DFT results

According to DFT-LDA, a selenium atom occupying a sulfur lattice site (site 2 of 2) in Sc4CS3 [I4/mmm, #139] (site fraction 1/12) (remark: doubtful: it includes the strain energy of another functional's geometry) has a substitution energy E_sub of 1.22 eV.
At the DFT (PBEsol) level, O substituting for N (site 2 of 3) in Ca2MoN3 [P-1] (1 in 18) shows a substitution energy E_sub of -1.44 eV.
According to r2SCAN meta-GGA, a tin atom occupying a bismuth lattice site (site 1 of 2) in bismuth dioxide [Pnna, #52] (site fraction 1/16) has a substitution energy E_sub of 0.25 eV.
According to DFT (PBEsol), a lithium atom occupying a magnesium lattice site (site 1 of 3) in ordered Mg0.375Cd0.125Zn0.5S [P3m1, #156] (site fraction 1/9) has a substitution energy E_sub of 1.98 eV.
At the r2SCAN meta-GGA level, Cs substituting for K in FrK2As [Fm-3m] (1 in 16) shows a substitution energy E_sub of 0.17 eV.
At the r2SCAN+SOC level, a selenium atom occupying a boron lattice site in tungsten monoboride [C2/c, #15] (site fraction 1/14) (remark: doubtful: it includes the strain energy of another functional's geometry) shows a substitution energy E_sub of 6.52 eV.
According to r2SCAN meta-GGA, Se substituting for Bi in Ca4Bi2O [I4/mmm] (1 in 10) (remark: doubtful) has a substitution energy E_sub of -0.70 eV.
According to DFT (PBEsol), a niobium atom occupying a vanadium lattice site in HfVF6 [Fm-3m, #225] (site fraction 1/4) has a substitution energy E_sub of 2.10 eV.
At the r2SCAN meta-GGA level, a hafnium atom occupying a nickel lattice site in nickel aluminate [I41/amd, #141] (site fraction 1/4) (remark: doubtful: the cells may be in different spin or electronic states, so their differences needn't come from the stated change) shows a substitution energy E_sub of -4.13 eV.
According to r2SCAN meta-GGA, an antimony atom occupying a silicon lattice site in Sr3Fe3Si2NbO14 [P321, #150] (site fraction 1/6) (remark: not the ground state; doubtful) has a substitution energy E_sub of 6.46 eV.
At the SevenNet-0 (machine-learned potential) level, an indium atom occupying a palladium lattice site (11-fold site) in Pd2Ge [P31m, #157] (site fraction 1/18) (remark: doubtful: it relaxed to a cell whose proportions differ from the given one's by over 8%) shows a substitution energy E_sub of 0.53 eV.
At the SOGGA level, Sn substituting for Bi in Cu4BiP10 [R3m] (1 in 4) (remark: doubtful: it includes the strain energy of another functional's geometry) shows a substitution energy E_sub of -0.68 eV.
According to DFT (PBEsol), a tin atom occupying a gallium lattice site in Ba3Ga2Si4 [C2/m, #12] (site fraction 1/6) has a substitution energy E_sub of 0.40 eV.
According to HSE06 hybrid DFT, As substituting for S (site 1 of 2) in Cs2Ni3S4 [P63/mmc] (1 in 16) (remark: doubtful: it includes the strain energy of another functional's geometry) has a substitution energy E_sub of 2.07 eV.
According to DFT (PBEsol), a niobium atom occupying a titanium lattice site (site 2 of 2) in Ti3GaO [Cmcm, #63] (site fraction 1/18) has a substitution energy E_sub of 0.88 eV.
According to r2SCAN+D3(BJ), a lithium atom occupying a tin lattice site in Ti3Sn [Pm-3m, #221] (site fraction 1/8) (remark: doubtful: it includes the strain energy of another functional's geometry) has a substitution energy E_sub of 2.50 eV.
According to r2SCAN+rVV10, a germanium atom occupying an indium lattice site in Mg2AgInTe4 [I-42m, #121] (site fraction 1/4) (remark: doubtful: it includes the strain energy of another functional's geometry) has a substitution energy E_sub of 1.68 eV.
According to MS1, an iodine atom occupying a sulfur lattice site (site 4 of 4) in TaS4 [C2/c, #15] (site fraction 1/32) (remark: doubtful: it includes the strain energy of another functional's geometry) has a substitution energy E_sub of 0.30 eV.
At the vdW-DF2 level, Hf substituting for La in SrLa2O4 [Fd-3m] (1 in 8) (remark: doubtful: it includes the strain energy of another functional's geometry) shows a substitution energy E_sub of 1.26 eV.
At the PET-OMat-S (machine-learned potential) level, a lithium atom occupying a silicon lattice site (site 2 of 3) in HP2-silicon disulfide (site fraction 1/12) shows a substitution energy E_sub of 1.51 eV.
At the r2SCAN+SOC level, Na substituting for Al (site 1 of 3) in MoAl5 [P6322] (1 in 40) (remark: doubtful: it includes the strain energy of another functional's geometry) shows a substitution energy E_sub of 2.20 eV.
At the BEEF-vdW level, a tin atom occupying an antimony lattice site in Sr4SbTe3 [Pm-3m, #221] (site fraction 1/4) shows a substitution energy E_sub of 1.04 eV.
At the MACE-MPA-0 (machine-learned potential) level, a bromine atom occupying a sulfur lattice site (site 1 of 6) in ordered ZnS0.75Se0.25 [Cm, #8] (site fraction 1/12) shows a substitution energy E_sub of 0.44 eV.
At the r2SCAN meta-GGA level, Sc substituting for Hf in a sheet of HfSn2Se6 (1 in 4) shows a substitution energy E_sub of 0.34 eV.